Within r2SCAN+rVV10, ordered Hf₀.₅Zr₀.₅O₂ [Pmn2₁] (remark: doubtful: it includes the strain energy of another functional's geometry) is found to have an alloy formation enthalpy from the Pnma parent compounds HfO₂ and ZrO₂ of 1.344 meV/atom.